Computed values

H-covered amorphous InGaZnO$_4$ (12.0 H/nm², initially bare) (1.16 nm² surface cell) was studied in r²SCAN+rVV10 (remark: a rebuilt layer, which a real surface needn't reach; one patch of a glass that a learned potential made), where its broken back-bond count per simulation cell equals 12.
Within r²SCAN+rVV10, the reaction Hf(NEtMe)4 → Hf(NEtMe)3* + NEtMe* (dissociative adsorption) on bare wurtzite ZnO(10-10) (1.34 nm² cell) (remark: charge probably enters the slab's conduction band, so it's sensitive to the k-mesh and method; other bonds change too) is found to have a change in zero-point energy from the separated reactants to the product of -0.05 eV.
Within r²SCAN+rVV10, a single Au adatom on Mo(110) (remark: this method missed its lab check on metal adatoms) is found to have an E$_{ads}$ (vs. isolated atom, negative = bound) of -4.145 eV.
adsorbed layer of O atoms on W(110) (surface cell area 1.14 nm²) was studied in RPBE//rev-vdW-DF2 (remark: the surface itself rearranges; lies above a mixture of thinner and denser layers in rev-vdW-DF2), where its average formation energy per adsorbate with respect to O$_2$ gas, 17.6 adsorbates/nm² equals -2.91 eV.
An O atom (bonded to 3 In and 1 Zn at 1.97 to 2.28 Å) in a-InGaZnO (In:Ga:Zn = 4:1:1) (quenched sample no. 4, free of defects) was studied in DFT (r2SCAN) (remark: such values missed their lab check; a learned potential made the glass), where its ¹⁷O C_Q equals 1.48 MHz and its asymmetry η$_Q$ of the quadrupole coupling tensor equals 0.75.
Within DFT (r2SCAN), a Sb$_{\mathrm{Hf}}$ center in ordered Hf$_{0.5}$Zr$_{0.5}$O$_2$ in #7 (polar orthorhombic phase, Hf and Zr in alternate (001) planes, charge -1, atom: Sb with 7 O at 2.07 to 2.63 Å, part of the defect) is found to have a ground-state Bader charge of Sb of 2.07 e.
Within rev-vdW-DF2, Ti in place of one Al atom 4.7 Å below the Al-terminated θ-CuAl2(001) surface is found to have a height of the titanium atom over the uppermost atoms of the pristine surface of -4.70 Å, a Ti displacement from the ideal lattice site of 0.13 Å, a r(Ti–nearest Cu) of 2.64 Å, a r(Ti–nearest Al) of 2.72 Å, a q$_{Bader}$(Ti) of 1.00 e and a largest shift in a host atom's position of 0.16 Å.
gaseous Si3H8 (name: trisilane) was studied in ωB97M-V without VV10//ωB97X-D3(BJ) (remark: not checked against measurements), where its mean static electronic polarisability equals 13.8 Å^3.
Within DFT (r2SCAN), an O atom (bonded to 2 Ga and 1 Zn; 3.80 Å from the defect) at an O vacancy (charge 0; the missing O was bonded to 1 Ga and 2 Zn; nearest metals Zn at 1.3 Å, Ga at 1.8 Å, Zn at 2.8 Å, Ga at 3.0 Å and Zn at 3.1 Å) in amorphous oxide of Ga and Zn in the atomic ratio 2:1 (remark: such values missed their lab check; a learned potential made the glass; includes a lasting rearrangement of the glass) is found to have a ¹⁷O C_Q of 4.67 MHz and an asymmetry η$_Q$ of the quadrupole coupling tensor of 0.36.
A Hf atom (bonded to 4 I, and to 3 Ru of the surface) of intact adsorbed HfI4 on clean Ru(0001) (coverage 0.99 × 10¹⁴ cm⁻²) was studied in RPBE ΔSCF on r²SCAN+rVV10 geometries (remark: not checked against measurements; partly dissociated, with a bond stretched by over 18%; less sure for a transition metal in a compound), where its Hf 4f7/2 CLS relative to Hf coordinated to 4 I in an isolated HfI$_4$ molecule, with the pre-adsorption surface work function added equals -3.02 eV.
Within rev-vdW-DF2//r²SCAN+rVV10, InCl$_3$ on mono-H-terminated Si(100)-(2×1), both dimer atoms carrying one H each (coverage 0.85 per nm², reacted: 1 of its Cl on 1 Si, its In on 1 Si, inserted into a surface bond, and in the surface 1 Si-Si bond opened) (remark: not checked against measurements; counts from the monomer, though the vapour can be largely dimers; other products may be lower) is found to have a reactive adsorption energy E$_{ads}$ vs. gas-phase adsorbate (more negative = stronger binding) of -0.91 eV.
*CH$_3$CHCH → *CH$_3$CCH + *H on t-MoSi$_2$(112) (tetragonal phase, Si-terminated) was studied in harmonic transition-state theory on RPBE//rev-vdW-DF2 (remark: the surface itself rearranges; the saddle is mainly another motion than the bond's breaking), where its log10 of the rate constant of the forward reaction in s⁻¹ at 200 °C equals -9.1, its log10 of the rate constant of the forward reaction in s⁻¹ at 300 °C equals -5.6, its log10 of the rate constant of the forward reaction in s⁻¹ at 400 °C equals -3.2 and its log10 of the site-normalized backward rate constant in s⁻¹ at unit coverages, 300 °C equals -1.0.
the surface reaction SiOC(CF$_3$)(CHC(CF$_3$)(O))(ads) → hfac(ads) + Si(ads) on Ir(111) (hfac: hexafluoroacetylacetonate) was studied in harmonic transition-state theory on optB88-vdW//rev-vdW-DF2 (remark: the same calculation in rev-vdW-DF2 missed its lab check on barriers), where its log10 of the rate constant of the forward reaction in s⁻¹ at 200 °C equals 6.5, its log10 of the rate constant of the forward reaction in s⁻¹ at 300 °C equals 7.7, its log10 of the rate constant of the forward reaction in s⁻¹ at 400 °C equals 8.5 and its log10 of the site-normalized backward rate constant in s⁻¹ at unit coverages, 300 °C equals 10.6.
the reaction Ti(CH3)Cl2* → Ti(CH3)Cl* + Cl* on Al-terminated γ-TiAl(110) was studied in rev-vdW-DF2 (remark: this method puts whole depositions too far uphill), where its energy of reaction with all species adsorbed separately equals 0.36 eV.
Ca$_3$Hg$_2$ intermetallic in #127 (cell and coordinates from the r²SCAN meta-GGA) was studied in LAK + Boltzmann transport with a constant relaxation time (remark: the same calculation in r2SCAN missed its lab check on Hall coefficients for a constant mean free path), where its ordinary Hall effect (OHE) coefficient in a weak a-axis magnetic field at 295 K (negative for electrons) equals -0.518 ×10⁻¹⁰ m³/C, its R$_H$ (ordinary, B → 0, B ∥ c, T = 295 K, negative if electron-like) equals 5.73 ×10⁻¹⁰ m³/C and its ordinary Hall coefficient R$_0$ in the weak-field limit at 295 K, averaged over directions (negative for electron-like carriers) equals 1.56 ×10⁻¹⁰ m³/C.
Within DFT (r2SCAN), Si$_{\mathrm{N}}$–H$_{\mathrm{i}}$ in β-Si$_3$N$_4$ (charge 0, C1 but nearly Cs symmetry, local vibrational mode: the 2nd highest of 2, a bend or wag of H across its bond to Si, in a phonon gap) (remark: its lab check passed, but had no case like this) is found to have a harmonic wavenumber of 820 cm^-1.
Within DFT (r2SCAN), an O atom (bonded to 1 Ga and 3 Zn; 3.39 Å from the defect) at an O vacancy (charge +2; the missing O was bonded to 4 Zn; nearest metals Zn at 2.2 Å, Zn at 2.6 Å, Zn at 3.0 Å, Ga at 3.1 Å and Zn at 3.2 Å) in amorphous Ga-Zn oxide (Ga:Zn = 1:2) (remark: such values missed their lab check; a learned potential made the glass) is found to have a ¹⁷O C_Q of -1.56 MHz and an asymmetry η$_Q$ of the quadrupole coupling tensor of 0.73.
H at an interstitial site in amorphous In-Ga-Zn oxide (In:Ga:Zn = 1:3:2 at. ratio) (H in a hydroxyl, charge state q = -1, hydroxyl O attached to Zn at 2.01 Å and to Ga at 2.03 Å, next O 1.89 Å from this H) was studied in DFT (r2SCAN) (remark: a learned potential made the glass; this method's wavenumbers just missed their lab check), where its harmonic wavenumber of the O–H stretching mode equals 3369 cm^-1, its interatomic distance of the O–H bond equals 0.984 Å and its net Bader charge of H equals 0.61 e.
Zr$_2$Al$_3$ intermetallic in #43 (DFT-r2SCAN optimised structure, c$_0$ < a$_0$ < b$_0$) was studied in PBEsol + Boltzmann transport with a constant mean free path (remark: the same calculation in r2SCAN missed its lab check; so anisotropic that a polycrystal's value can lie far from the mean), where its apparent carrier conc. n$_{Hall}$ at 295 K (from magnitude of avg. R$_H$) equals 1.29 ×10²² cm⁻³ and its 295 K Hall mobility per nm of MFP equals 2.44 cm²/(V s).
Within DD-r²SCAN, a vacancy of Zn in zinc-blende ZnS in F-43m (in its lowest form at each charge) (remark: not checked against measurements) is found to have a (0/2-) thermodynamic transition level above the valence band edge of 1.09 eV, a ∂(ε(0/-2) − E$_{VBM}$)/∂P of -29 meV/GPa and a d(E$_C$ − E$_T$)/dp, 0/-2 level of 90 meV/GPa.
Within ωB97M-V//ωB97X-D3(BJ), the gas-phase dissociative electron attachment e⁻ + Ta(NMe2)3 → Ta(NMe2)2⁻ + NMe2 (remark: not checked against measurements) is found to have a thermochemical onset at 0 K of 3.58 eV.
CF$_3$COOH adsorbed on amorphous SiO$_2$ functionalized with Si-CH$_3$ groups at 4.1 per nm² (associative (non-dissociative) adsorption at 0.69 nm⁻²) was studied in HSE06-D3//r²SCAN+rVV10 (remark: not checked against measurements; one small patch, and a learned potential made the glass), where its ΔE$_{ads}$ (negative means binding) equals -0.60 eV.
Within TASK on r²SCAN geometries, the (111) ESF in Ge in #227 (image separation of 52 Å) (remark: not checked against measurements) is found to have a calculated bandgap narrowing of 0.086 eV, a valence band maximum relative to that of the perfect crystal of 0.033 eV and an E$_{CBM}$ − E$_{CBM}$(perfect crystal) of -0.053 eV.
One N2 molecule in amorphous HfSiO4 (at one cell's bottleneck, in a ring of 3 Hf, 4 Si and 7 O atoms, centred 1.52 Å from the nearest atom of the undisturbed glass, closest contact N to Hf 2.27 Å) was studied in r²SCAN on r²SCAN+rVV10 geometries (remark: not checked against measurements; a learned potential made the glass), where its permeation barrier (highest point on the lowest-barrier path through the glass, relative to the free gas) equals 2.12 eV and its migration barrier from the lowest-energy site to the highest saddle point on the most favorable path through the glass equals 2.16 eV.
An inhibitor layer of pivalic acid (bound by tBuCOOH → C5H9O2* + ½ H2) on TiN(100) (clean surface) (1.78 nm² supercell) was studied in rev-vdW-DF2//r²SCAN+rVV10 (remark: r2SCAN+rVV10 missed its lab check on layers' densities and losses; its electronic state is in doubt), where its areal density at saturation (limit: no sites left, or further molecules bound more than 2.0 eV less strongly than the first) equals 3.9 molecules per nm².
An O atom (bonded to 2 In and 1 Zn; 2.65 Å from the defect) at interstitial H (charge -1; as H on metal; nearest metals Zn at 1.7 Å, Zn at 1.7 Å, In at 2.5 Å, Ga at 3.0 Å and Zn at 3.2 Å) in amorphous In-Ga-Zn oxide (In:Ga:Zn = 2:1:1) was studied in DFT (r2SCAN) (remark: not checked against measurements; a learned potential made the glass; usually not the lowest form at this charge; without the cell's charged background, about 0.2 eV higher per unit of positive charge; with the core hole its sign may differ), where its O 1s binding energy shift in the initial-state approximation, relative to the O mean in the pristine film equals -0.34 eV and its O 1s binding energy shift without final-state effects, relative to the same atom in the absence of the defect equals -0.19 eV.
Within LAK on r²SCAN geometries, a Ga atom (bonded to 5 O at 1.87 to 1.98 Å) in a-InGaZnO (In:Ga:Zn = 2:2:1) (quenched sample no. 2, free of defects) (remark: such values missed their lab check; a learned potential made the glass) is found to have a NQCC C_Q for Ga-71 of -5.7 MHz.
Within HISS, interstitial H near the interface of amorphous ZrO2 on amorphous Al2O3 (1.7 Å into the amorphous Al2O3 from interface 1, bonded to 1 O at charge +1, bonded to 1 Al at charge -1, Fermi level at the VBM of amorphous ZrO2, against H2 molecules) (remark: one site in one model; the H stays a proton, with its electrons on the stack's own atoms; not checked against measurements) is found to have an E$_f$ (q = 0) of 1.40 eV.
Within r²SCAN+rVV10, initially clean InP(110) with 2.0 adsorbed HCl molecules per nm² (1.47 nm² surface cell) (remark: from a provisional projection) is found to have a Cl-In ICOHP (avg.), added Cl attached to 1 In of -5.29 eV and a mean Cl-In bond order (ICOBI) for added Cl bonded to 1 In of 0.79.
Within hybrid DFT (HSE06), the N_O defect in a-In-Ga-Zn-O with a cation ratio of In:Ga:Zn = 3:1:1 (at an O site with original In–O bond lengths of 2.12, 2.24, 2.34 and 2.37 Å) (remark: a learned potential made the glass; not checked against measurements, and a related check on crystals missed; the RPA puts such levels lower in energy; one site in one model; includes a lasting rearrangement of the glass) is found to have a (+/-) thermodynamic transition level below the conduction band edge of 0.35 eV.
the reactant complex of the gas-phase abstraction Cu(acac)2 + H → Cu(CH3C(O)CHC(CH2)O)(acac) + H2 (triplet; acac: acetylacetonate) was studied in ωB97M-V//ωB97X-D3(BJ) (remark: not checked against measurements), where its H(298 K) − ΣH(free reactants, 298 K) equals 0.5 kJ/mol.
few-layer WSe$_2$ (N = 4, stacking order AbA BcB CbC BaB) (stacking written from the bottom layer up, anion sites capitalized) was studied in HSE06 on r²SCAN+rVV10 geometries (remark: not checked against measurements), where its calculated bandgap energy equals 1.67 eV.